{"compound": "Ga4Al4Se7S", "space_group": "P3m1", "system": "at 1.5 GPa", "method": "rVV10", "mean atomic volume [Å^3/atom]": 24}
{"compound": "W4Se5O3", "space_group": "Cm", "method": "r²SCAN+D3(BJ)", "computed minimum direct band gap [eV]": 1.153}
{"compound": "In3Al2P5", "space_group": "R3m", "method": "r²SCAN-L", "median photon energy hν for optical transitions [eV]": 4.505}
{"compound": "InGa2BP4", "space_group": "Amm2", "method": "HSE", "computed band gap [eV]": 1.1}